Q: What does r²SCAN+rVV10 give for the reaction AsH3(g) → AsH2* + H* (dissociative adsorption) at the two atoms of one dimer (bare Ge and bare Ge) on clean Ge(001)-2×1 with −3.0% in-plane biaxial strain (2.41 nm² cell)?
A: The formed As-Ge bond length in the final state (FS) is 2.44 Å and the formed H-Ge bond length in the final state (FS) is 1.54 Å.